rhombohedral BiFeO3, (0001)-plane biaxial strain: -2.25% | GGA-PBE | strain normal to the (0001) plane: 1.837 %
CrSi2 (space group P6422), +2.4% uniaxial strain along [0001], other dimensions held | optB88-vdW | hole mass (harmonic mean over directions): 1.178 m_e; vs lab value: unstrained CrSi2 (C40, P6222): hole mass = 3.2 m_e (density-of-states)
cubic BaTiO3 (space group No. 221) | PET-MAD-S 1.6 (machine-learned potential) | bulk modulus: 169 GPa; vs lab value: bulk modulus = 200 GPa (cubic perovskite)
orthorhombic AlB2N3 (space group No. 36), at 16 GPa | optB88-vdW | volume: 6.9 Å³/atom
tetragonal Mg2Cu3O5 (space group No. 119) | MACE-MPA-0 (machine-learned potential) | bulk modulus: 116 GPa
trigonal Ge2Si9C (space group No. 156) | rev-vdW-DF2 | volume: 19.3 Å³/atom
KAsO3 (space group Fd-3m), at 4 GPa | PBE+D3(BJ) (remark: doubtful: the gap is so narrow that the bands may be crossed or inverted) | calculated smallest direct gap: 0.557 eV
B2NP (space group P3m1) | DFT-LDA | formation energy: -0.58 eV/atom
orthorhombic InGa2P3 (space group No. 44), (001)-plane biaxial strain: -1% | GGA-PBEsol | longest distance from Ga to its first shell of neighbours: 2.365 Å | strain normal to the (001) plane: 0.954 %
monoclinic Zr4Ti2NbMoSi8 (space group No. 8) | GGA-PBE | shortest distance from Mo to its first shell of neighbours: 2.654 Å | longest distance from Mo to its first shell of neighbours: 2.784 Å
Y2PtZn (space group P4/mmm), +1% biaxial strain in the (001) plane, other dimensions held | GGA-PBE | mean distance to the nearest neighbour: 3.063 Å | shortest distance from Zn to its first shell of neighbours: 3.132 Å | longest distance from Zn to its first shell of neighbours: 3.132 Å
cubic Pd (space group No. 227) | MEAM (force field) | longitudinal speed of sound in a polycrystal: 4.981 km/s | transverse speed of sound in a polycrystal: 2.776 km/s | elastic Debye temperature: 364.6 K; vs lab value: Pd (Fm-3m): longitudinal speed of sound = 4.68 km/s; Pd (fcc, Fm-3m): transverse speed of sound = 1900 m/s, Debye temperature = 275 K (298 K, calorimetric)